{"compound": "wurtzite beryllium monoxide", "system": "oxygen vacancy, net magnetization 0 μB (q = -2), 1 μB (q = -3)", "method": "r2SCAN meta-GGA", "remark": "one charge is never the lowest (negative U)", "offset ΔQ of the potential energy curve minima for charge states -2 and -3 [amu^½ Å]": 2.57, "ΔR_max between charge states -2 and -3 [angstrom]": 0.63}
{"compound": "V_C near the SiO2/4H-SiC(1-100) interface", "system": "0.2 Å from interface 1 inside the 4H-SiC, coordinated by 1 O and 3 Si", "method": "HSE06 hybrid DFT", "remark": "one site in one model; one charge is only metastable; the defect moves or rebonds away from this site; its rebonding leaves an atom further out short of a bond; this method missed its lab check; includes rebonding", "total mass-weighted displacement, +2/+1 [amu^½ Å]": 4.9}
{"compound": "hexagonal lanthanum sesquioxide", "system": "antimony-on-lanthanum substitution, net magnetization 1 μB (q = +1), 0 μB (q = 0)", "method": "HISS", "remark": "one charge is never the lowest (negative U)", "offset ΔQ of the potential energy curve minima for charge states +1 and 0 [amu^½ Å]": 2.76, "ΔR_max between charge states +1 and 0 [angstrom]": 0.14}
{"compound": "monoclinic gallium sesquioxide", "system": "nitrogen-on-oxygen substitution neighboring the oxygen vacancy, on O bonded to 4 Ga at 2.01 Å on average and O bonded to 4 Ga at 2.01 Å on average, magnetization 1 μB per cell at charge +2 and 0 μB per cell at charge +1, not the lowest-energy form at charge +2", "method": "HSE06 hybrid DFT", "offset ΔQ of the potential energy curve minima for charge states +2 and +1 [amu^½ Å]": 3.16, "ΔR_max between charge states +2 and +1 [angstrom]": 0.29}
{"compound": "4H-carborundum", "system": "boron-on-carbon substitution neighboring the silicon vacancy, at the hexagonal Si site and the quasi-cubic C site, total magnetic moment 1 μB (charge 0) and 2 μB (charge -1), metastable state of charge 0", "method": "HSE06 hybrid DFT", "remark": "the same atoms are lower as another defect; may be a broken-symmetry spin state", "offset ΔQ of the potential energy curve minima for charge states 0 and -1 [amu^½ Å]": 0.90, "ΔR_max between charge states 0 and -1 [angstrom]": 0.17}
{"compound": "monoclinic hafnium(IV) oxide", "system": "interstitial nickel, net magnetization 1 μB (q = +1), 0 μB (q = 0)", "method": "DD-r2SCAN", "offset ΔQ of the potential energy curve minima for charge states +1 and 0 [amu^½ Å]": 10.32, "ΔR_max between charge states +1 and 0 [angstrom]": 1.21}
{"compound": "phosphorus vacancy near the heterointerface of pseudomorphic In0.5Ga0.5P grown on GaAs(001)", "system": "6.3 Å deep in In0.5Ga0.5P from interface 1, site coordinated by 2 Ga and 2 In", "method": "HSE06 hybrid DFT", "remark": "one site in one model; one charge is only metastable; includes a wider rearrangement of the stack; this method missed its lab check; includes rebonding", "total mass-weighted displacement, -1/-3 [amu^½ Å]": 14.8}
{"compound": "wurtzite AlN", "space_group": "P63mc", "system": "Mg on Al's site next to a vacancy of Al, net spin 2 μB at charge +2 and 1 μB at charge +1, in a metastable form at charge +1", "method": "HISS", "remark": "the same atoms are lower as another defect; one charge is never the lowest (negative U)", "offset ΔQ of the potential energy curve minima for charge states +2 and +1 [amu^½ Å]": 1.14, "ΔR_max between charge states +2 and +1 [angstrom]": 0.10}
{"compound": "InGaZnO4", "space_group": "P2/m", "system": "Li on Zn's site next to interstitial F, with its cations ordered, net spin 4 μB at charge +2 and 3 μB at charge +1", "method": "DD-r2SCAN", "remark": "the same atoms are lower as another defect", "offset ΔQ of the potential energy curve minima for charge states +2 and +1 [amu^½ Å]": 3.72, "ΔR_max between charge states +2 and +1 [angstrom]": 0.28}
{"compound": "rutile SnO2", "space_group": "P42/mnm", "system": "Cu on Sn's site, net spin 2 μB at charge -1 and 1 μB at charge -2", "method": "r2SCAN meta-GGA", "remark": "one charge would lose its carrier to a band", "offset ΔQ of the potential energy curve minima for charge states -1 and -2 [amu^½ Å]": 1.34, "ΔR_max between charge states -1 and -2 [angstrom]": 0.12}
{"compound": "zinc-blende SiGe", "space_group": "F-43m", "system": "phosphorus-on-germanium substitution neighboring the silicon vacancy, ordered alloy, total magnetic moment 0 μB for q = +1 and 1 μB for q = 0", "method": "r2SCAN meta-GGA", "remark": "one charge would lose its carrier to a band", "offset ΔQ of the potential energy curve minima for charge states +1 and 0 [amu^½ Å]": 3.09, "ΔR_max between charge states +1 and 0 [angstrom]": 0.19}
{"compound": "rhombohedral perovskite lanthanum aluminium oxide", "system": "nickel-on-aluminum substitution, net magnetization 1 μB (q = 0), 2 μB (q = -1)", "method": "r2SCAN meta-GGA", "offset ΔQ of the potential energy curve minima for charge states 0 and -1 [amu^½ Å]": 1.99, "ΔR_max between charge states 0 and -1 [angstrom]": 0.12}
{"compound": "oxygen vacancy (V_O) in the vicinity of the Al2O3/Ge(001) interface", "system": "0.6 Angstrom into the amorphous Al2O3 layer from interface 2, the lower Ge(001) surface facing Al2O3, site bonded to 1 Al + 2 Ge", "method": "HSE06 hybrid DFT", "remark": "one site in one model; one charge is only metastable; includes a wider rearrangement of the stack; not converged with the cell's size; this method missed its lab check; includes rebonding", "total mass-weighted displacement, 0/-2 [amu^½ Å]": 17.1}
{"compound": "alpha-aluminum(III) oxide", "space_group": "R-3c", "system": "germanium-on-aluminum substitution, net magnetization 0 μB (q = -1), 1 μB (q = -2)", "method": "DD-r2SCAN", "remark": "one charge is never the lowest (negative U)", "offset ΔQ of the potential energy curve minima for charge states -1 and -2 [amu^½ Å]": 4.49, "ΔR_max between charge states -1 and -2 [angstrom]": 0.48}
{"compound": "β-Si3N4", "space_group": "P63/m", "system": "Tc on Si's site, net spin 0 μB at charge -1 and 1 μB at charge -2", "method": "r2SCAN meta-GGA", "offset ΔQ of the potential energy curve minima for charge states -1 and -2 [amu^½ Å]": 2.40, "ΔR_max between charge states -1 and -2 [angstrom]": 0.23}
{"compound": "bixbyite diindium trioxide", "space_group": "Ia-3", "system": "sodium-on-indium substitution, In site in a shell of 6 O, mean radius 2.19 Å, charge states +1 and 0 with net moments of 1 μB and 0 μB respectively", "method": "DD-r2SCAN", "remark": "the same atoms are lower as another defect", "offset ΔQ of the potential energy curve minima for charge states +1 and 0 [amu^½ Å]": 3.06, "ΔR_max between charge states +1 and 0 [angstrom]": 0.19}
{"compound": "bixbyite yttrium sesquioxide", "system": "copper-on-yttrium substitution, 6-coordinate Y site, mean Y–O bond length 2.28 Å, spin-only moments 2 μB (charge 0) and 1 μB (charge -1), charge 0 in a higher-lying local minimum", "method": "r2SCAN meta-GGA", "offset ΔQ of the potential energy curve minima for charge states 0 and -1 [amu^½ Å]": 5.74, "ΔR_max between charge states 0 and -1 [angstrom]": 0.59}
{"compound": "hexagonal germanium(IV) oxide", "system": "sulfur-on-oxygen substitution, net magnetization 1 μB (q = +1), 0 μB (q = 0)", "method": "DD-r2SCAN", "remark": "the same atoms are lower as another defect", "offset ΔQ of the potential energy curve minima for charge states +1 and 0 [amu^½ Å]": 2.55, "ΔR_max between charge states +1 and 0 [angstrom]": 0.15}
{"compound": "cubic cadmium(II) telluride", "system": "nickel-on-cadmium substitution, net magnetization 2 μB (q = 0), 1 μB (q = -1)", "method": "HISS", "offset ΔQ of the potential energy curve minima for charge states 0 and -1 [amu^½ Å]": 3.23, "ΔR_max between charge states 0 and -1 [angstrom]": 0.10}
{"compound": "tetragonal strontium titanium trioxide", "system": "iridium-on-titanium substitution, net magnetization 2 μB (q = +1), 1 μB (q = 0)", "method": "DD-r2SCAN", "remark": "depends on the cell's size; may include a distortion of the host itself", "offset ΔQ of the potential energy curve minima for charge states +1 and 0 [amu^½ Å]": 1.55, "ΔR_max between charge states +1 and 0 [angstrom]": 0.08}
{"compound": "a Si vacancy near the interface of HfO2 on Si(001)", "system": "4.6 Å into the Si from interface 2, the lower (001) face of Si against HfO2, at a site bonded to 4 Si", "method": "HSE06 hybrid DFT", "remark": "one site in one model; one charge is only metastable; this method missed its lab check; includes rebonding", "total mass-weighted displacement, +2/0 [amu^½ Å]": 17.0}
{"compound": "N on O's site near the interface of amorphous Al2O3 on amorphous InGaZnO4", "system": "0.6 Å into the amorphous InGaZnO4 from interface 2, at a site bonded to 1 Al + 1 Ga + 1 In", "method": "HSE06 hybrid DFT", "remark": "one site in one model; a metastable level; the glass itself may hold the carrier; includes a wider rearrangement of the stack; not converged with the cell's size; an unsure charge correction; its depth differs with its charge; this method missed its lab check; includes rebonding", "total mass-weighted displacement, +4/+3 [amu^½ Å]": 26.1}
{"compound": "wurtzite gallium mononitride", "system": "indium-on-gallium substitution neighboring interstitial nitrogen, net magnetization 1 μB (q = +2), 2 μB (q = +1)", "method": "DD-r2SCAN", "remark": "the pair isn't bound at some charges", "offset ΔQ of the potential energy curve minima for charge states +2 and +1 [amu^½ Å]": 2.28, "ΔR_max between charge states +2 and +1 [angstrom]": 0.16}
{"compound": "alpha-quartz silicon(IV) oxide", "system": "boron-on-silicon substitution neighboring a phosphorus-on-silicon substitution, M_tot = 0 μ_B at q = 0, M_tot = 1 μ_B at q = -1, metastable state at q = 0", "method": "HSE06 hybrid DFT", "remark": "one charge is never the lowest (negative U)", "offset ΔQ of the potential energy curve minima for charge states 0 and -1 [amu^½ Å]": 4.49, "ΔR_max between charge states 0 and -1 [angstrom]": 0.56}
{"compound": "diamond-cubic germanium", "space_group": "Fd-3m", "system": "silicon at a substitutional site neighboring a single vacancy, M_tot = 0 μ_B at q = 0, M_tot = 1 μ_B at q = -1, metastable state at q = -1", "method": "DD-r2SCAN", "remark": "the spin is unsure; the pair isn't bound at some charges; depends on the cell's size", "offset ΔQ of the potential energy curve minima for charge states 0 and -1 [amu^½ Å]": 1.66, "ΔR_max between charge states 0 and -1 [angstrom]": 0.08}
{"compound": "diamond (carbon)", "system": "oxygen at a substitutional site neighboring a single vacancy, net magnetization 1 μB (q = +1), 2 μB (q = 0)", "method": "HISS", "remark": "may be a broken-symmetry spin state", "offset ΔQ of the potential energy curve minima for charge states +1 and 0 [amu^½ Å]": 0.36, "ΔR_max between charge states +1 and 0 [angstrom]": 0.06}
{"compound": "near-interface V_Ga at the Al2O3/In0.5Ga0.5As(001) interface, As-terminated", "system": "2.4 Å deep in In0.5Ga0.5As at the lower interface 2, As-terminated In0.5Ga0.5As(001)/Al2O3, 4 As neighbours", "method": "HSE06 hybrid DFT", "remark": "one site in one model; one charge is only metastable; the defect moves or rebonds away from this site; not converged with the cell's size; this method missed its lab check; includes rebonding", "total mass-weighted displacement, +1/-1 [amu^½ Å]": 37.1}
{"compound": "anatase titanium(IV) oxide", "system": "bismuth-on-titanium substitution, net magnetization 0 μB (q = +1), 1 μB (q = 0)", "method": "DD-r2SCAN", "remark": "one charge is never the lowest (negative U)", "offset ΔQ of the potential energy curve minima for charge states +1 and 0 [amu^½ Å]": 1.45, "ΔR_max between charge states +1 and 0 [angstrom]": 0.12}
{"compound": "hafnium zirconate", "space_group": "Pc", "system": "yttrium-on-zirconium substitution neighboring interstitial hydrogen, M_tot = 1 μ_B at q = -1, M_tot = 0 μ_B at q = -2, metastable state at q = -1", "method": "r2SCAN meta-GGA", "remark": "one charge is never the lowest (negative U)", "offset ΔQ of the potential energy curve minima for charge states -1 and -2 [amu^½ Å]": 5.14, "ΔR_max between charge states -1 and -2 [angstrom]": 0.57}
{"compound": "wurtzite ZnO", "space_group": "P63mc", "system": "Re on Zn's site, net spin 2 μB at charge +3 and 3 μB at charge +2", "method": "DD-r2SCAN", "offset ΔQ of the potential energy curve minima for charge states +3 and +2 [amu^½ Å]": 3.99, "ΔR_max between charge states +3 and +2 [angstrom]": 0.23}
{"compound": "elemental silicon-I", "system": "bismuth at a substitutional site neighboring interstitial silicon, M_tot = 1 μ_B at q = +2, M_tot = 0 μ_B at q = +1, metastable state at q = +2", "method": "HSE06 hybrid DFT", "remark": "one charge is never the lowest (negative U); the pair isn't bound at some charges", "offset ΔQ of the potential energy curve minima for charge states +2 and +1 [amu^½ Å]": 4.73, "ΔR_max between charge states +2 and +1 [angstrom]": 0.74}